Calculated properties

Experimentally, MnAl (τ, P4/mmm) has an ordered moment of 1.94 μB (for Mn). When τ-MnAl is calculated with GGA-PBEsol, the electronic density of states near the Fermi level (within about 0.2 eV) is 0.537 states/eV per atom, the avg. Fermi velocity v_F is 4.839 10⁵ m/s, the spin polarisation in the vicinity of the Fermi level is -40.58 % and the highest spin magnetic moment among all atomic sites is 2.589 μB. We ran GFN1-xTB (tight binding) on In4P3As (space group Pmm2, orthorhombic) (remark: without LO-TO splitting) and found that its maximum zone-center phonon frequency (no LO-TO splitting) is 341 1/cm.